Calculated properties

Compound, Case, Method, Remark, Result
Li solute at the Σ5(310)[001] STGB in fcc Cu, "substituting on the most open Cu site, one solute atom per 0.81 nm²", r²SCAN, this method missed its lab check, impurity segregation energy with respect to the substitutional position in bulk Cu (negative = attractive) -0.47 eV
zirconium at the coincidence-lattice interface of copper (111) with the aluminum-terminated (0001) face of α-phase Al2O3, "one solute atom per 0.72 nm², matched at 13:4 surface cells, rotated by 13.9°, Al2O3 strained by -4.2% and -4.2%", r²SCAN, "not checked against measurements; an idealized interface, with no sites tried inside the Al2O3; the cell's two interfaces act on each other across the thin layer", "minimum segregation energy over all sites, relative to a substitutional site in bulk Cu (negative if bound) -2.46 eV"
molybdenum at the coincidence-lattice interface of copper (111) with the nitrogen-terminated (0001) face of WC-type TaN, "one solute atom per 0.66 nm², matched at 4:3 surface cells, rotated by 30°, TaN strained by -0.6% and -0.6%", RPBE, "not checked against measurements; an idealized interface, with no sites tried inside the TaN; the two sides sheared, so it depends on the coverage", "minimum segregation energy over all sites, relative to a substitutional site in bulk Cu (negative if bound) -2.31 eV"
"Be at the Cu/β-Si3N4 coincidence phase boundary, (111) plane of Cu against (0001) plane of β-Si3N4", "one solute atom per 0.50 nm², matched at 9:1 surface cells, rotated by 0°, Si3N4 strained by -0.3% and -0.3%", r²SCAN, "not checked against measurements; an idealized interface, with no sites tried inside the Si3N4", "minimum segregation energy over all sites, relative to a substitutional site in bulk Cu (negative if bound) -0.50 eV"
Li at the coincidence interface of Cu(111) with N-terminated TiN(111), "substituting for Cu 0.8 Å from the interface plane, one solute atom per 0.66 nm², matched at 4:3 surface cells, rotated by 30°, TiN strained by -2.4% and -2.4%", r²SCAN, "not checked against measurements; an idealized interface, with no sites tried inside the TiN", impurity segregation energy with respect to the substitutional position in bulk Cu (negative = attractive) -1.12 eV